Computed values

Q: What does rev-vdW-DF2 give for the reaction Ti(N(CH3)2)(NH3)(Cp)* → Ti(HN(CH3)2)(NH2)(Cp)* on N/Ti-terminated TiN(100) (remark: further bonds break past the saddle)?
A: The N-H distance in the transition state (breaking bond) is 1.33 Å, the N-H distance in the transition state (forming bond) is 1.37 Å, the magnitude of the transition state's imaginary frequency (rigid slab) is 1313 cm-1, the net Bader charge on the adsorbate in the transition state is 0.02 e and the zero-point correction to the forward barrier is -0.12 eV.

Q: What does rev-vdW-DF2 give for the formation of H* and N* from NH* on the Ru/Si-terminated (110) slab of RuSi in its CsCl-type phase?
A: The N-H distance in the transition state (breaking bond) is 1.55 Å, the magnitude of the transition state's imaginary frequency (rigid slab) is 1135 cm-1, the net Bader charge on the adsorbate in the transition state is -1.27 e and the zero-point correction to the forward barrier is -0.17 eV.

Task: estimate the rev-vdW-DF2 result for Ta(NH3)Br4* dissociation to Ta(NH2)Br4* + H* over ε-TaN(10-11) with N termination (remark: a reactant or product has no intact minimum).
Answer: N-H distance in the transition state (breaking bond) 1.33 Å, magnitude of the transition state's imaginary frequency (rigid slab) 1303 cm-1, net Bader charge on the adsorbate in the transition state -0.66 e and zero-point correction to the forward barrier -0.20 eV

Task: estimate the rev-vdW-DF2 result for the elementary step NH2NH* + * → NH2N* + H* on Mo(110).
Answer: N-H distance in the transition state (breaking bond) 1.39 Å, magnitude of the transition state's imaginary frequency (rigid slab) 1281 cm-1, net Bader charge on the adsorbate in the transition state -0.73 e and zero-point correction to the forward barrier -0.20 eV

Q: What does rev-vdW-DF2 give for the reaction (CH3)3CNH* → (CH3)3CN* + H* on Si-terminated hexagonal MoSi2(10-11)?
A: The N-H distance in the transition state (breaking bond) is 1.48 Å, the magnitude of the transition state's imaginary frequency (rigid slab) is 1381 cm-1, the net Bader charge on the adsorbate in the transition state is -1.27 e and the zero-point correction to the forward barrier is -0.21 eV.

Q: What does rev-vdW-DF2 give for the reaction NH3* + F* → NH2* + HF* on Ru(0001)?
A: The N-H distance in the transition state (breaking bond) is 1.57 Å, the H-F distance in the transition state (forming bond) is 1.03 Å, the magnitude of the transition state's imaginary frequency (rigid slab) is 262 cm-1, the net Bader charge on the adsorbate in the transition state is -0.48 e and the zero-point correction to the forward barrier is -0.11 eV.

Task: estimate the rev-vdW-DF2 result for the reaction NH3* → NH2* + H* on Ir(111) precovered with 13.6 F per nm² (1.03 nm² cell).
Answer: N-H distance in the transition state (breaking bond) 1.68 Å, magnitude of the transition state's imaginary frequency (rigid slab) 1034 cm-1, net Bader charge on the adsorbate in the transition state 0.21 e and zero-point correction to the forward barrier -0.25 eV

Task: estimate the rev-vdW-DF2 result for the reaction Mo((CH3)3CN)2(N(CH3)2)(NH)* → Mo((CH3)3CN)2(HN(CH3)2)N* on Mo/N-terminated β-Mo2N(001) (remark: a much lower path may exist).
Answer: N-H distance in the transition state (breaking bond) 1.18 Å, N-H distance in the transition state (forming bond) 1.44 Å, magnitude of the transition state's imaginary frequency (rigid slab) 1010 cm-1, net Bader charge on the adsorbate in the transition state -1.34 e and zero-point correction to the forward barrier -0.10 eV

Task: estimate the rev-vdW-DF2 result for the reaction CH2NH* → CH2N* + H* on Si-terminated CoSi2(111).
Answer: N-H distance in the transition state (breaking bond) 1.57 Å, magnitude of the transition state's imaginary frequency (rigid slab) 1251 cm-1, net Bader charge on the adsorbate in the transition state -1.22 e and zero-point correction to the forward barrier -0.20 eV

Task: estimate the rev-vdW-DF2 result for the reaction N2H4* → NH2NH* + H* on Ni(111).
Answer: N-H distance in the transition state (breaking bond) 1.57 Å, magnitude of the transition state's imaginary frequency (rigid slab) 1035 cm-1, net Bader charge on the adsorbate in the transition state -0.19 e and zero-point correction to the forward barrier -0.26 eV

Task: estimate the rev-vdW-DF2 result for NH2NH* → NHNH* + H* on Rh(111) precovered with 11.9 F/nm² (1.01 nm² cell) (remark: the barrier may be too high, as the path starts above the reactants' lowest state).
Answer: N-H distance in the transition state (breaking bond) 1.57 Å, magnitude of the transition state's imaginary frequency (rigid slab) 910 cm-1, net Bader charge on the adsorbate in the transition state 0.12 e and zero-point correction to the forward barrier -0.21 eV

Q: What does rev-vdW-DF2 give for the reaction CHNH2* → CHNH* + H* on Al/Ir-terminated IrAl(110)?
A: The N-H distance in the transition state (breaking bond) is 1.32 Å, the magnitude of the transition state's imaginary frequency (rigid slab) is 1367 cm-1, the net Bader charge on the adsorbate in the transition state is -0.32 e and the zero-point correction to the forward barrier is -0.20 eV.

Q: What does rev-vdW-DF2 give for CNH* -> CN* + H* on RhSi(011) with the MnP structure, Si-terminated, in the b < a < c setting?
A: The N-H distance in the transition state (breaking bond) is 1.33 Å, the magnitude of the transition state's imaginary frequency (rigid slab) is 1008 cm-1, the net Bader charge on the adsorbate in the transition state is -0.60 e and the zero-point correction to the forward barrier is -0.22 eV.

Q: What does rev-vdW-DF2 give for dissociation of adsorbed CH2NH into CH2N* and H* on Al-terminated Al3Ti(110)?
A: The N-H distance in the transition state (breaking bond) is 1.43 Å, the magnitude of the transition state's imaginary frequency (rigid slab) is 1192 cm-1, the net Bader charge on the adsorbate in the transition state is -1.92 e and the zero-point correction to the forward barrier is -0.20 eV.

Q: What does rev-vdW-DF2 give for the reaction Hf(N(CH3)2)(NH2)* → Hf(N(CH3)2)(NH)* + H* on Hf/N-terminated HfN(100) (remark: the program warned about an electronic state; the barrier may be too low, as DFT didn't follow the whole path)?
A: The N-H distance in the transition state (breaking bond) is 1.43 Å, the magnitude of the transition state's imaginary frequency (rigid slab) is 1320 cm-1, the net Bader charge on the adsorbate in the transition state is -0.43 e and the zero-point correction to the forward barrier is -0.15 eV.

Task: estimate the rev-vdW-DF2 result for dissociation of adsorbed NH2 into NH* and H* on Al-terminated RuAl(100).
Answer: N-H distance in the transition state (breaking bond) 1.50 Å, magnitude of the transition state's imaginary frequency (rigid slab) 1281 cm-1, net Bader charge on the adsorbate in the transition state -1.40 e and zero-point correction to the forward barrier -0.22 eV

Task: estimate the rev-vdW-DF2 result for the elementary step CHNH2* + * → CHNH* + H* on Cu(111).
Answer: N-H distance in the transition state (breaking bond) 1.63 Å, magnitude of the transition state's imaginary frequency (rigid slab) 1007 cm-1, net Bader charge on the adsorbate in the transition state -0.28 e and zero-point correction to the forward barrier -0.23 eV

Task: estimate the rev-vdW-DF2 result for NH3* + F* -> NH2* + HF* on Ni/Si-terminated NiSi (111).
Answer: N-H distance in the transition state (breaking bond) 1.46 Å, H-F distance in the transition state (forming bond) 1.06 Å, magnitude of the transition state's imaginary frequency (rigid slab) 106 cm-1, net Bader charge on the adsorbate in the transition state -0.79 e and zero-point correction to the forward barrier -0.10 eV

Q: What does rev-vdW-DF2 give for N(CH3)2_ads + NH3_ads → HN(CH3)2_ads + NH2_ads over W(110)?
A: The N-H distance in the transition state (breaking bond) is 1.29 Å, the N-H distance in the transition state (forming bond) is 1.31 Å, the magnitude of the transition state's imaginary frequency (rigid slab) is 1190 cm-1, the net Bader charge on the adsorbate in the transition state is -0.49 e and the zero-point correction to the forward barrier is -0.10 eV.

Q: What does rev-vdW-DF2 give for the reaction CH3NH* → CH3N* + H* on Si-terminated PtSi(011) (axes b < a < c)?
A: The N-H distance in the transition state (breaking bond) is 1.59 Å, the magnitude of the transition state's imaginary frequency (rigid slab) is 1283 cm-1, the net Bader charge on the adsorbate in the transition state is -1.12 e and the zero-point correction to the forward barrier is -0.18 eV.